Simulation summary

Q: What does r2SCAN meta-GGA give for the (11-24) facet of hexagonal NaBeAs [P6$_3$/mmc] (outermost layer NaBeAs, subsurface NaBeAs)?
A: The surface energy is 0.76 J/m².